Sn$_{2}$Ge$_{3}$Se$_{4}$Te (Cm) was studied in TASK, where its calculated widest DOS gap near the Fermi level E$_{F}$ equals 0.381 eV and its calculated gap between the highest occupied and lowest unoccupied levels equals 0.381 eV.